DFT results

(100)-oriented CaBiO<sub>2</sub>I surface (I4mm), d<sub>slab</sub> = 9.9 Å by HSE06 => computed E<sub>g</sub> 1.35 eV